Calculated properties

According to r2SCAN+rVV10, amorphous Al2O3-doped HfO2 (22.7 mol% Al2O3) (remark: a learned potential made the glass; this method failed its lab check; its conductivities tend to be low) has an AF thermal conductivity at 100 K of 0.381 W m⁻¹ K⁻¹, an AF thermal conductivity at 150 K of 0.550 W m⁻¹ K⁻¹, an AF thermal conductivity at 200 K of 0.687 W m⁻¹ K⁻¹, an AF thermal conductivity at 250 K of 0.790 W m⁻¹ K⁻¹, an AF thermal conductivity at 400 K of 0.965 W m⁻¹ K⁻¹ and an AF thermal conductivity at 500 K of 1.02 W m⁻¹ K⁻¹.